{"compound": "Ba2H3Br", "space_group": "P-3m1", "system": "O-for-H substitution (12-fold site), 8.33% O", "method": "DD-RSH-CAM", "remark": "doubtful", "theoretical widest gap near the Fermi level [eV]": 3.322, "net spin moment of the cell [μB]": 0.500, "largest spin moment on one atom [μB]": 0.152}
{"compound": "NiCu2Al3", "space_group": "P4/mmm", "method": "DFT (r2SCAN)", "lattice constant a [Å]": 2.931, "lattice constant c [Å]": 8.711}